First-principles data

r²SCAN+rVV10 run on strontium thioaluminate (space group R-3m, No. 166) finished: crystal density = 2.75 g/cc, energy relative to competing phases = 245 meV atom⁻¹, cohesive energy = 4.57 eV atom⁻¹
DFT (r2SCAN) run on Cr2C (space group P-31m) finished: localised surface plasmon Q factor (−ε1/ε2) for 633 nm light = 0.00, 633 nm reflectivity = 58 %, average interband ε2 from 800 to 2500 nm = 37.5, average 700–1350 nm optical absorption per particle volume for a small spherical nanoparticle in water = 3.1 μm² per μm³, average 400–700 nm optical absorption per particle volume for a small spherical nanoparticle in water = 10.9 μm² per μm³
hybrid DFT (HSE06) run on Bi2MgSnO6 (space group R3, No. 146) finished: lattice thermal conductivity (LTC) along the highest-LTC direction, HSE06-BTE, 300 K = 3.81 W/m·K
DFT (r2SCAN) run on Ca3Fe2Re2O12 (space group P1, No. 1) finished: enthalpy of formation = -2.28 eV atom⁻¹
r²SCAN+U run on NaMgVO4 (space group Pnma) finished: elastic shear modulus = 43 GPa, E = 112 GPa
hybrid DFT (HSE06) run on In5SnSb3Te (space group P1, No. 1) finished: computed electronic band gap = 0.31 eV
DFT (r2SCAN) run on CuGa3P2Se2 (space group P-4m2), temperature: 600, carriers: holes, doping: 19 finished: AMSET hole mobility along the second-best axis at 600 K = 25 cm² V⁻¹ s⁻¹, intrinsic hole–polar-phonon scattering rate at 600 K = 84.6 per ps, p-type PF_max (AMSET, best axis, 600 K) = 39.6 μW/(cm K²), p-type power factor anisotropy at 600 K (AMSET, best-axis peak over worst-axis value at the same doping) = 13.8, p-type zT_max at 600 K for an assumed κ_lat = 0.80
DFT (r2SCAN) run on Pd2InSe3 (space group P-3m1, No. 164) finished: elastic shear modulus = 23 GPa, E = 61 GPa
r²SCAN, with independent particles run on Fe5Al4Si (space group C2/m, No. 12), gap: HSE06, wavelength: 365, period: 100, width: 30, height: 150 finished: optical constant n of the film at a wavelength of 365 nm = 2.55, extinction coefficient k of the film at 365 nm = 1.94
DFT (r2SCAN) run on Mn3Au11 (space group C2/m, No. 12) finished: maximum on-site magnetic moment = 4.31 μB, magnetization = 0.00 T, unsigned degree of spin polarisation at EF = 0.00 %, E(lowest non-FM order) − E(FM) = -7 meV per magnetic atom
HSE06 with spin-orbit coupling where it matters, at 300 K run on ordered In0.75Ga0.25N (space group Cm, No. 8) finished: electron density-of-states effective mass (HSE06) = 0.10 m₀
DFT (r2SCAN) run on Y2Rh3In (space group P-3m1) finished: net magnetic moment μ = 0.00 μB/atom
DFT (r2SCAN) run on CaAgGe2 (space group Pnma, No. 62) finished: current spin polarization (I_maj − I_min)/(I_maj + I_min) = 0.00 %, minimum plasma frequency over all directions = 2.03 eV, max. eigenvalue of the ωp tensor = 4.43 eV, ρ0λ = 28.4 10⁻¹⁶ Ω m², resistivity times electron mean free path along the axis where the product is smallest = 16.8 10⁻¹⁶ Ω m², product of bulk resistivity and mean free path along the least favourable axis = 61.1 10⁻¹⁶ Ω m²
r²SCAN+rVV10 run on Mg2SnF6 (space group P-31m, No. 162) finished: crystal density = 3.89 g/cc, energy relative to competing phases = 66 meV atom⁻¹, cohesive energy = 4.70 eV atom⁻¹
DFT (r2SCAN) run on CaScRh2 (space group P4/mmm, No. 123) finished: enthalpy of formation = -0.72 eV atom⁻¹
DFT (r2SCAN) run on SrCrReO6(10-12) surface (space group P312, No. 149) (remark: may be polar) finished: surface energy = 0.94 J/m²